With r2SCAN, we obtain for Rb2CaCd2O4 (C2/m) a one-dimensional rms displacement of Rb atoms at 298 K of 0.118 Å, a one-dimensional rms displacement of Ca atoms at 298 K of 0.092 Å, a one-dimensional rms displacement of Cd atoms at 298 K of 0.098 Å and a one-dimensional rms displacement of O atoms at 298 K of 0.102 Å. Calculations on MnCr2SnO6 (R3) with r2SCAN+U (remark: without LO-TO splitting) yield a highest Γ-point phonon frequency of 655 cm-1. With r2SCAN with spin–orbit coupling, we obtain for p-type carriers in hexagonal tungsten(VI) oxide (P6/mmm) (remark: The undoped crystal's own electrons and holes change the coefficient by 10 μV/K or more up to 10¹⁸ per cm³ at 600 K and up to 10¹⁹ at 900 K, and the second set's often at heavier doping and lower temperature too. Those values, of which some even have their sign reversed, hang on the gap, and on giving electrons and holes the same relaxation time. r2SCAN usually makes a gap too narrow. HSE06 gives these bands a gap of 1.68 eV) a S (300 K, doping 1e+18 cm⁻³) of 722 μV/K, a S (300 K, doping 1e+19 cm⁻³) of 524 μV/K, a S (300 K, doping 1e+20 cm⁻³) of 326 μV/K and a S (300 K, doping 1e+21 cm⁻³) of 133 μV/K. Calculations on p-type carriers in FeSbSe (P2_1/c) with r2SCAN with spin–orbit coupling (remark: The undoped crystal's own electrons and holes change the coefficient by 10 μV/K or more up to 10¹⁹ per cm³ at 600 K and up to 10²⁰ at 900 K, and the second set's often at heavier doping and lower temperature too. Those values, of which some even have their sign reversed, hang on the gap, and on giving electrons and holes the same relaxation time. r2SCAN usually makes a gap too narrow) yield a S (900 K, doping 1e+18 cm⁻³) of -150 μV/K, a S (900 K, doping 1e+19 cm⁻³) of -58 μV/K, a S (900 K, doping 1e+20 cm⁻³) of 345 μV/K and a S (900 K, doping 1e+21 cm⁻³) of 239 μV/K. With r2SCAN with spin–orbit coupling, we obtain for electron transport in TlAlF4 (thallium tetrafluoroaluminate) (C2/c) a S (300 K, doping 1e+18 cm⁻³) of -610 μV/K, a S (300 K, doping 1e+19 cm⁻³) of -411 μV/K, a S (300 K, doping 1e+20 cm⁻³) of -216 μV/K and a S (300 K, doping 1e+21 cm⁻³) of -62 μV/K. Calculations on CdRhF6 (R-3) with r2SCAN yield a theoretical bandgap of 0.37 eV. Calculations on γ-lithium iron(III) oxide with r2SCAN+U yield a magnetic moment per atom of 0.00 μ_B/atom. With HSE06 with spin–orbit coupling, we obtain for Zn2SnGeAs4 (I-4) a thermopower S (undoped, T = 600 K) of -492 μV/K and a thermopower S (undoped, T = 900 K) of -315 μV/K.